* O/Ru(0001) at θ = 1/4 ML, hcp hollow sites, (2×2), gain peak (mostly the symmetric C-H stretch of CH3 bonded to C) in the infrared difference spectrum (after less before, reacting groups only, field normal to the surface, 20 cm-1 line width) of the step ZnEt2 → ZnEt* + Et*, A_cell = 1.0 nm²: r²SCAN+rVV10 (remark: not checked against measurements; the product may have lower forms) per-cell gain in infrared absorption intensity, given as that of one equally tall line 6.6 km/mol
* α-cristobalite SiO₂(101) slab bearing 4.9 single silanols (≡Si-OH) per square nanometer of surface, gain peak (mostly the O-H stretch of weakly hydrogen-bonded OH bonded to Si; the 2nd highest in wavenumber of 3 such) in the infrared difference spectrum (after less before, reacting groups only, field normal to the surface, 20 cm-1 line width) of the step O-H* + HfCp2Cl2 → O-Hf(C5H5)2Cl* + HCl, A_cell = 1.6 nm²: r²SCAN+rVV10 (remark: not checked against measurements; the product may have lower forms) per-cell gain in infrared absorption intensity, given as that of one equally tall line 13 km/mol
* adsorbate-free Mo(110), gain peak (mostly the wag of CH2 bonded to C and two Mo) in the infrared difference spectrum (after less before, reacting groups only, field normal to the surface, 20 cm-1 line width) of the step Et* → CH2=CH2* + H* (earlier: Et is adsorbed alone), A_cell = 1.1 nm²: r²SCAN+rVV10 (remark: not checked against measurements; the product may have lower forms) per-cell gain in infrared absorption intensity, given as that of one equally tall line 3.4 km/mol
* otherwise H-covered Si(110), gain peak (mostly the Si-H stretch of SiH bonded to Si) in the infrared difference spectrum (after less before, reacting groups only, field normal to the surface, 20 cm-1 line width) of the step Si2H5* → SiH* + SiH4(g) (at two bonded surface atoms (Si-Si2H5 and Si-H)), 1.3 nm² cell: r²SCAN+rVV10 (remark: not checked against measurements; the product may have lower forms) per-cell gain in infrared absorption intensity, given as that of one equally tall line 2.8 km/mol